Calculated properties

MgBe2Se3 (#36) was studied in DFT-r2SCAN, where its theoretical least direct gap equals 4.08 eV.
Within DFT-HSE06, alpha-MgCl2 (R-3m) is found to have a theoretical least direct gap of 7.01 eV. When it is measured, the band gap is 9.2 eV.
Within DFT-r2SCAN, calcium zirconium borate (#148) is found to have a theoretical least direct gap of 5.05 eV.
CuPN2 (I-42d) was studied in DFT-HSE06, where its theoretical least direct gap equals 3.66 eV.
Within DFT-HSE06, Cs2CoPd2S4 (#69) is found to have a theoretical least direct gap of 2.19 eV, a density of 4.57 g/cm³ and an energy above competing phases of 60 meV/atom.
Sr4Fe6O13 (#45) was studied in DFT-HSE06, where its theoretical least direct gap equals 2.55 eV and its density equals 5.10 g/cm³.
AlGeSe (#166) was studied in DFT-HSE06, where its theoretical least direct gap equals 1.34 eV and its theoretical band gap with spin-orbit coupling equals 1.23 eV.
Sr5B4SeO14 (#128) was studied in DFT-HSE06, where its theoretical least direct gap equals 4.31 eV.
cubic Na3PSe4 (I-43m) was studied in DFT-HSE06, where its theoretical least direct gap equals 2.01 eV.
Li4BeF6 (P-1) was studied in DFT-HSE06, where its theoretical least direct gap equals 10.06 eV.
Within DFT-HSE06, pyrochlore-type scandium disilicate is found to have a theoretical least direct gap of 5.79 eV, a density of 4.30 g/cm³ and an energy above competing phases of 86 meV/atom. In experiments on Sc2Si2O7 (Fd-3m), the density is 4.28 g/cm³ (pyrochlore).
Within DFT-HSE06, InGeSe3 (R-3) is found to have a theoretical least direct gap of 1.82 eV.
Within DFT-HSE06, Cs4AsH (#15) is found to have a theoretical least direct gap of 0.90 eV, a density of 3.60 g/cm³ and an energy above competing phases of 50 meV/atom.
Mg2GaPN4 (#31) was studied in DFT-HSE06, where its theoretical least direct gap equals 4.09 eV and its theoretical band gap with spin-orbit coupling equals 4.09 eV.
ZrAgIn (#216) was studied in DFT-HSE06, where its theoretical least direct gap equals 0.26 eV.
Sc2TeSe2 (#70) was studied in DFT-HSE06, where its theoretical least direct gap equals 0.83 eV.